Simulation summary

With MACE-MPA-0 (machine-learned potential), we obtain for Cs2CaCl2I2 [I4/mmm] a volume of 42.2 Å³/atom.

Calculations on Li₂CN₂ [R3̄m] with DFT (PBEsol) yield a lowest optical phonon at the zone centre (negative if imaginary) of 194.2 cm⁻¹, a mean electronic relative permittivity of 2.988, a long-wavelength refractive index (mean over directions) of 1.729 and a birefringence (extraordinary less ordinary index) of 0.469.

With DD-r2SCANH, we obtain for NaInSe₂ [I4̄2d] a calculated band gap of 3.08 eV.

With r2SCAN meta-GGA, we obtain for Ag [Fm-3m] (+3% biaxial strain in the (111) plane, other dimensions held) a resistivity times mean free path, ρλ (in the basal plane) of 8.894 10⁻¹⁶ Ω m², a resistivity times mean free path, ρλ (along c) of 8.661 10⁻¹⁶ Ω m², an energy relative to the unstrained cell of 20.14 meV/atom and a mean in-plane stress, positive in tension of 5.747 GPa.

Calculations on LaAu₄In [F4̄3m] with r2SCAN meta-GGA yield a volume of 21.2 Å³/atom.

With DFT (PBEsol), we obtain for Rb₂LiBi [Cmcm] (-2% biaxial strain in the (001) plane) an energy relative to the unstrained cell of 2.561 meV/atom and a mean in-plane stress, positive in tension of -0.527 GPa.

Calculations on Ti₂InC MAX phase (-0.75% uniaxial strain along [0001]) with r2SCAN meta-GGA yield a mean transverse strain of 0.116 %.

Calculations on MgTiRuIr [F4̄3m] (+1% biaxial strain in the (111) plane) with HSE06 hybrid DFT yield a calculated band gap of 0.00 eV.

Calculations on TiTa2Mn [P4/mmm] with r2SCAN meta-GGA yield a density of states within about 0.2 eV of the Fermi level of 0.908 states/eV per atom and a mean Fermi velocity of 4.098 10⁵ m/s.

Calculations on Po₃Se₂S₄ [P1] with r2SCAN+D3(BJ) yield a mean distance from S to its nearest neighbour of 2.174 Å.

Calculations on BaZnGa₃ [I4mm] with HISS yield a lowest optical phonon at the zone centre (negative if imaginary) of 78.85 cm⁻¹.

With SevenNet-0 (machine-learned potential), we obtain for AgZnVO4 [I-4] (+0.8% biaxial strain in the (100) plane) (remark: without LO-TO splitting) a highest zone-center phonon frequency of 799 cm-1.

Calculations on Cs₂NaNbSe₄ [I4̄2m] with r2SCAN meta-GGA yield a static dielectric constant of 7.7.

With DFT (PBEsol), we obtain for BaO₃ [Aea2] (at 7.5 GPa) a calculated smallest direct gap of 2.770 eV.

Calculations on CuAl2PS2 [I-4m2] with r2SCAN meta-GGA (remark: doubtful) yield a lattice thermal conductivity along the c axis at 300 K of 6.695 W/(m K).

With DFT (PBEsol), we obtain for LuAgSn [P6₃mc] a resistivity from phonons at 300 K (in the basal plane) of 17.67 μΩ cm, a resistivity from phonons at 300 K (along c) of 50.99 μΩ cm, an electron-phonon coupling constant λ of 0.108 and an electrons' mean free path at 300 K of 23.01 nm.

With r2SCAN meta-GGA, we obtain for TiPdP [P6̄2m] (on the lattice of ScPdP) (remark: doubtful) a phonon-limited resistivity at 300 K of 319.2 μΩ cm.

Calculations on InSnTe₃ [P3̄1m] with rVV10 yield a calculated band gap of 0.00 eV.

Calculations on SrZrN₂ [P4/nmm] (on the lattice of SrTiN2) with GW (G0W0 from PBE) yield a calculated band gap of 1.91 eV.

Calculations on TiNb₂C₂ [Immm] with DFT (PBEsol) yield a phonon-limited resistivity at 300 K of 21.5 μΩ cm.

Calculations on TiPtCuAl [F4̄3m] with MACE-MPA-0 (machine-learned potential) yield a lowest optical phonon at the zone centre (negative if imaginary) of 88.20 cm⁻¹.

Calculations on Li₂CaMgBr₄Cl₂ [P1] (+2% uniaxial strain along [010], other dimensions held) with DFT (PBEsol) yield a lowest optical phonon at the zone centre (negative if imaginary) of 54.10 cm⁻¹, a mean electronic relative permittivity of 3.303 and a long-wavelength refractive index (mean over directions) of 1.817.

Calculations on CaTl2I4 [C2/m] with DFT (PBEsol) yield a mean electron effective mass of 0.45 m_e.

With r2SCAN meta-GGA, we obtain for ordered TaGa₀.₅Al₀.₅ [C2] a calculated band gap of 0.00 eV.

With DFT-LDA, we obtain for NbNi₃ [P6₃/mmc] a calculated band gap of 0.00 eV.

With AM05, we obtain for AuCd-type MoPt (+1% uniaxial strain along [001]) a lowest optical phonon at the zone centre (negative if imaginary) of 96.44 cm⁻¹.

With r2SCAN meta-GGA, we obtain for IrAu₂ [I4/mmm] a net magnetic moment of 0.28 μB/atom.

Calculations on Ba₃In₄O₉ [R3̄] with HSE06 hybrid DFT yield a calculated band gap of 3.09 eV.

With r2SCAN meta-GGA, we obtain for CaTiPd2 [P4/mmm] (remark: doubtful) a mean Fermi velocity of 3.415 10⁵ m/s.

Calculations on ZrPd₃Au₂ [Cmmm] (+1% biaxial strain in the (001) plane) with EAM (force field) (remark: without LO-TO splitting) yield a highest zone-center phonon frequency of 199 cm-1.

With HSE06 hybrid DFT, we obtain for MgTlInZnF₆ [F4̄3m] an energy of mixing from MgTl2ZnF6 and MgIn2ZnF6 in the Fm-3m structure of -0.079 meV/atom.

Calculations on CaTlO6I [P312] with r2SCAN meta-GGA (remark: without LO-TO splitting) yield a highest zone-center phonon frequency of 692 cm-1.